Compound; Space group; Theory; Bulk modulus [GPa]
Sc₆InGaAl₄N₁₂; P-1; PET-OMat-S (machine-learned potential); 204